First-principles data

We ran harmonic transition-state theory on RPBE//rev-vdW-DF2 on SiI3N(CH3)2(ads) → SiI2N(CH3)2(ads) + I(ads) on tetragonal MoSi2(110) (Mo/Si termination) (remark: an adsorbate has partly split; only an estimate, as no saddle converged; further bonds break past the saddle) and found that its log10(k_rev/s⁻¹) at 300 °C, per site at unit coverages is 0.5.
We ran harmonic transition-state theory on RPBE//rev-vdW-DF2 on the reaction SiF3CH3* → SiF2CH3* + F* on Co/Si-terminated CoSi2(110) and found that its log10(k_rev/s⁻¹) at 300 °C, per site at unit coverages is 1.4 and its common logarithm of the reaction probability per molecule striking the surface from the gas at 300 °C is -17.0.
We ran harmonic transition-state theory on rev-vdW-DF2 on the splitting of SiBr3CH3* into SiBr3* and CH3* on the scandium/silicon-terminated (010) face of ScSi (c the shortest axis, b the longest) (remark: this method missed its lab check on barriers; it probably has a faster way to split; only an estimate, as no saddle converged; a reactant or product has no intact minimum) and found that its log10(k_rev/s⁻¹) at 300 °C, per site at unit coverages is 3.4.
When the reaction SiH2I2* → SiHI2* + H* on Ni-terminated δ-Ni2Si(100) (b < a < c) with 22.9 Ni per nm² preadsorbed (slab area 1.05 × 10⁻¹⁴ cm² per cell) is calculated with harmonic transition-state theory on rev-vdW-DF2 (remark: this method missed its lab check on clean surfaces' barriers; an adsorbed state may be short-lived; the saddle is mainly another motion than the bond's breaking; further bonds break past the saddle), the log10(k_rev/s⁻¹) at 300 °C, per site at unit coverages is -2.7.
When H2_ads → 2 H_ads on Rh(211) (CH2CHCH2 precoverage = 2.8 nm⁻²) (slab area 1.07 × 10⁻¹⁴ cm² per cell) is calculated with harmonic transition-state theory on rev-vdW-DF2 (remark: this method missed its lab check on clean surfaces' barriers; the barrier may be too high, as the path starts above the reactants' lowest state), the log10(k_rev/s⁻¹) at 300 °C, per site at unit coverages is 7.0 and the log10(reaction probability per collision from the gas) at 300 °C, site blocking by the layer ignored is -0.5.
When CH3CH(CH3)CH3(ads) → CH3C(CH3)CH3(ads) + H(ads) on Al-terminated NiAl(100) is calculated with harmonic transition-state theory on RPBE//rev-vdW-DF2, the log10(k_rev/s⁻¹) at 300 °C, per site at unit coverages is -0.7 and the common logarithm of the reaction probability per molecule striking the surface from the gas at 300 °C is -17.0.
We ran harmonic transition-state theory on RPBE//rev-vdW-DF2 on the reaction Co(CO)(NO)* → Co(NO)* + CO* on Al/Co-terminated CoAl(110) precovered with 11.0 O per nm² (0.91 nm² cell) (remark: may include the slab's own magnetism; the surface itself rearranges; the layer rearranges into a higher form than its reference, and a lower one may exist; the program warned about an electronic state) and found that its log10(k_rev/s⁻¹) at 300 °C, per site at unit coverages is 1.7.
When the reaction SiH2I2* → SiHI2* + H* on Si-terminated IrSi(011) (axes b < a < c) precovered with 8.9 Cl per nm² (slab area 1.57 × 10⁻¹⁴ cm² per cell) is calculated with harmonic transition-state theory on RPBE//rev-vdW-DF2 (remark: only an estimate, as no saddle converged), the log10(k_rev/s⁻¹) at 300 °C, per site at unit coverages is -3.6 and the log10(reaction probability per collision from the gas) at 300 °C, site blocking by the layer ignored is -27.7.
We ran harmonic transition-state theory on r2SCAN+rVV10//rev-vdW-DF2 on CuCl* → Cu* + Cl* on θ-CuAl2(001) (Al-terminated) with 6.2 C2H5/nm² preadsorbed (slab area 1.46 × 10⁻¹⁴ cm² per cell) (remark: the same calculation in rev-vdW-DF2 missed its lab check on clean surfaces' barriers; the surface itself rearranges; the layer rearranges into a lower form than its reference; an adsorbed atom has sunk below the surface; the layer has a lower arrangement that the search missed) and found that its log10(k_rev/s⁻¹) at 300 °C, per site at unit coverages is -0.2.
When dissociation of adsorbed Si2H6 into 2 adsorbed SiH3 on the Si-terminated Mo3Si(110) surface precovered with 7.4 Br per nm² (slab area 1.35 × 10⁻¹⁴ cm² per cell) is calculated with harmonic transition-state theory on RPBE//rev-vdW-DF2 (remark: the layer rearranges into a higher form than its reference, and a lower one may exist; an adsorbed state may be short-lived; the saddle has no imaginary mode on a rigid slab; the saddle is mainly another motion than the bond's breaking), the log10(k_rev/s⁻¹) at 300 °C, per site at unit coverages is -9.6.
When AlH(CH3)2(ad) → Al(CH3)2(ad) + H(ad) on Al/Sc-terminated Al3Sc(111) precovered with 5.2 × 10¹⁴ I atoms/cm² (slab area 1.16 × 10⁻¹⁴ cm² per cell) is calculated with harmonic transition-state theory on optB88-vdW//rev-vdW-DF2 (remark: the same calculation in rev-vdW-DF2 missed its lab check on clean surfaces' barriers; the layer rearranges into a higher form than its reference, and a lower one may exist), the log10(k_rev/s⁻¹) at 300 °C, per site at unit coverages is 10.6.
We ran harmonic transition-state theory on RPBE//rev-vdW-DF2 on the reaction ZrCpCl3* → ZrCl3* + (Cp)* on Si-terminated ZrSi2(021) (axes c < a < b) and found that its log10(k_rev/s⁻¹) at 300 °C, per site at unit coverages is 1.7 and its common logarithm of the reaction probability per molecule striking the surface from the gas at 300 °C is -19.6.
We ran harmonic transition-state theory on r2SCAN+rVV10//rev-vdW-DF2 on the reaction Hf(NH3)I3* → HfI3* + NH3* on Hf/N-terminated HfN(100) (remark: the same calculation in rev-vdW-DF2 missed its lab check on barriers; a lower minimum than the products' lies just after the saddle) and found that its log10(k_rev/s⁻¹) at 300 °C, per site at unit coverages is 7.1.
When the reaction Al(CH3)2Cl* + RuCl2(CO)3* → Al(CH3)2Cl2* + RuCl(CO)3* on Al/Ru-terminated RuAl(110) is calculated with harmonic transition-state theory on RPBE//rev-vdW-DF2 (remark: a bond is so stretched that an adsorbate may be little more than its pieces; only an estimate, as no saddle converged; further bonds break past the saddle), the log10(k_rev/s⁻¹) at 300 °C, per site at unit coverages is 9.8.
We ran harmonic transition-state theory on rev-vdW-DF2 on the reaction Ir(EtCp)(cod)* → Ir(cyclo[C(CH2CH2)CHCHCHCH])(cod)* + H* on Ir(100) (cod: 1,5-cyclooctadiene) (remark: this method missed its lab check on barriers; an adsorbate's ring lies on the surface, and has nearly left its metal) and found that its log10(k_rev/s⁻¹) at 300 °C, per site at unit coverages is -19.7.
We ran harmonic transition-state theory on optB88-vdW//rev-vdW-DF2 on the reaction H2* + F* → HF* + H* on Al/Rh-terminated RhAl(110) precovered with 9.9 F per nm² (1.01 nm² cell) (remark: the same calculation in rev-vdW-DF2 missed its lab check on clean surfaces' barriers; the surface itself rearranges; the layer rearranges into a lower form than its reference; the layer has a lower arrangement that the search missed; the barrier may be too high, as the path starts above the reactants' lowest state; the search may have missed a lower arrangement of the layer; may include a further rebuilding of the surface; only an estimate, as no saddle converged) and found that its log10(k_rev/s⁻¹) at 300 °C, per site at unit coverages is 7.1.
When MoF5* + H* → MoF4* + HF* on the Mo/N-terminated β-Mo2N(001) surface is calculated with harmonic transition-state theory on rev-vdW-DF2 (remark: this method missed its lab check on barriers; a lower minimum than the products' lies just after the saddle; the path's real top is probably higher; only an estimate, as no saddle converged), the log10(k_rev/s⁻¹) at 300 °C, per site at unit coverages is 8.4.
When decomposition of adsorbed SiCl3CH3 to adsorbed CH3 and adsorbed SiCl3 on the Co(0001) surface is calculated with harmonic transition-state theory on RPBE//rev-vdW-DF2 (remark: the path may rise further; only an estimate, as no saddle converged; further bonds break past the saddle), the log10(k_rev/s⁻¹) at 300 °C, per site at unit coverages is -3.9 and the common logarithm of the reaction probability per molecule striking the surface from the gas at 300 °C is -23.4.
We ran harmonic transition-state theory on r2SCAN+rVV10//rev-vdW-DF2 on the reaction Ru(acac)2(CO)2* + O* → Ru(acac)(CO)2* + CH3C(O)2CHC(CH3)O* on Ru(0001) (acac: acetylacetonate) (remark: the same calculation in rev-vdW-DF2 missed its lab check on barriers; a ligand is bound by another atom than usual; only an estimate, as no saddle converged) and found that its log10(k_rev/s⁻¹) at 300 °C, per site at unit coverages is 0.2.
When the surface dissociation step H2O2(ad) → 2 OH(ad) on tungsten(110) is calculated with harmonic transition-state theory on r2SCAN+rVV10//rev-vdW-DF2 (remark: the same calculation in rev-vdW-DF2 missed its lab check on barriers; no saddle, as the path falls straight to the products; a reactant or product has no intact minimum), the log10(k_rev/s⁻¹) at 300 °C, per site at unit coverages is -34.5.
We ran harmonic transition-state theory on RPBE//rev-vdW-DF2 on the dissociation of adsorbed AlH(CH3)2 into adsorbed AlH(CH3) and CH3 on Al-terminated Al3Ta(110) with 17.9 preadsorbed Ta atoms per nm² (slab area 1.4 × 10⁻¹⁴ cm² per cell) (remark: an adsorbed state may be short-lived; the barrier may be too high, as the path starts above the reactants' lowest state; further bonds break past the saddle) and found that its log10(k_rev/s⁻¹) at 300 °C, per site at unit coverages is 4.2.
We ran harmonic transition-state theory on r2SCAN+rVV10//rev-vdW-DF2 on the reaction TiBr4* + SiI3* → TiBr3* + SiBrI3* on Si-terminated C49-TiSi2(021) (axes a < c < b) (remark: the same calculation in rev-vdW-DF2 missed its lab check on barriers; the surface itself rearranges; close to its periodic image, so may depend on the cell's size; only an estimate, as no saddle converged; further bonds break past the saddle) and found that its log10(k_rev/s⁻¹) at 300 °C, per site at unit coverages is 7.2.
When the loss of one I atom from adsorbed MoO2I2 to the Mo(110) surface, leaving MoO2I* and I*, at a carbon precoverage of 8.9 atoms per nm² (slab area 1.12 × 10⁻¹⁴ cm² per cell) is calculated with harmonic transition-state theory on optB88-vdW//rev-vdW-DF2 (remark: the same calculation in rev-vdW-DF2 missed its lab check on clean surfaces' barriers; the surface itself rearranges; the layer rearranges into a higher form than its reference, and a lower one may exist; the layer has a lower arrangement that the search missed; may include a further rebuilding of the surface), the log10(k_rev/s⁻¹) at 300 °C, per site at unit coverages is 9.5.
When the reaction Si3H8* + Cl* → SiH3SiH2SiH2* + HCl* on Co/Si-terminated CoSi(100) precovered with 8.5 Cl per nm² (slab area 1.17 × 10⁻¹⁴ cm² per cell) is calculated with harmonic transition-state theory on optB88-vdW//rev-vdW-DF2 (remark: the same calculation in rev-vdW-DF2 missed its lab check on clean surfaces' barriers; the surface itself rearranges; the layer rearranges into a higher form than its reference, and a lower one may exist; the barrier may be too high, as the path starts above the reactants' lowest state), the log10(k_rev/s⁻¹) at 300 °C, per site at unit coverages is -4.3.